According to PBEsol, In replacing Zn (InZn) in trigonal BaLaAu2Zn2 (P-3m1) (1 in 8) has a density of states N(E) averaged over approximately E_F ± 0.4 eV of 0.711 states/eV per atom.

According to r2SCAN+SOC, TaNb2Mo3 (Cmm2) has a density of states N(E) averaged over approximately E_F ± 0.4 eV of 0.710 states/eV per atom.

According to PBEsol, a neutral Ti-site vacancy (VTi) in tetragonal Ti2IrRh9 (P4/mmm) (48-atom cell) has a density of states N(E) averaged over approximately E_F ± 0.4 eV of 0.958 states/eV per atom.

According to HSE06, the (11-20) surface of Li4SrBi2 (R-3m) (9.5 Å film) has a theoretical min. direct gap of 1.200 eV.